Computed values

| Crystal | Symmetry | System | Functional | Remark | Result |
|---|---|---|---|---|---|
| Si | Fd3̄m | Si vacancy in the core of the 90° partial dislocation of Shockley type, Burgers vector 1/6⟨112⟩, line along ⟨110⟩, glide plane (111), core structure: glide set, with the single-period reconstruction, one defect per 15.4 Å of line | r²SCAN | this method missed its lab check | binding energy to the dislocation in charge state 0 (positive = attractive) 2.59 eV |
| Mo | Im3̄m | platinum replacing molybdenum at the pure edge (1/2)⟨111⟩ dislocation, slip vector 1/2⟨111⟩ on (110), line sense along ⟨112⟩, one defect per 7.7 Å of dislocation length | PBEsol | the same calculation in r2SCAN missed its lab check in other metals | defect–dislocation interaction energy, with attraction counted as positive 1.04 eV |
| GaAs | F-43m | As vacancy at the As core of the 30° Shockley partial, Burgers vector 1/6⟨112⟩, line along ⟨110⟩, glide plane (111), core structure: glide set, with its core atoms paired along the line, one defect per 16.0 Å of line | dielectric-dependent r2SCAN hybrid on r2SCAN geometries | the same calculation in r2SCAN missed its lab check in Si; includes the potential of a charged line, which depends on the cell | binding energy to the dislocation (positive = attractive) for a mid-gap Fermi level, charge state -1 at the core and +1 in the bulk 1.86 eV |
| SiC | P6₃mc | H interstitial at the C-core 90° basal Shockley partial dislocation, 4H polytype, Burgers vector 1/3⟨1-100⟩, line along ⟨11-20⟩, glide plane (0001), core structure: glide set, with the single-period reconstruction, one defect per 12.3 Å of line | HSE06 on r2SCAN geometries | the same calculation in r2SCAN missed its lab check in Si; the clean core has a lower form, which was corrected for | segregation energy to the dislocation with E_F at VBM + 0.51 eV, sign chosen so that positive means attraction 0.86 eV; segregation energy to the dislocation with E_F at VBM + 2.61 eV, sign chosen so that positive means attraction 1.87 eV |